larnite (Ca₂SiO₄)
functional: HSE06, on the structure from r2SCAN
electronic permittivity in HSE06: 2.98

orthorhombic MgHg₂Cd₃Zn₂ intermetallic [Amm2]
functional: DFT (r2SCAN)
formation energy: 0.0 eV/atom

BaMgBiH [P3m1]
functional: DFT (r2SCAN)
volume: 27 Å³/atom

orthorhombic bismuth fluoride BiF₃ [Cmcm]
functional: rev-vdW-DF2
density: 8.04 g/cm³
measured: BiF3 (phase not stated): density = 8.25 g/cm³ (293 K)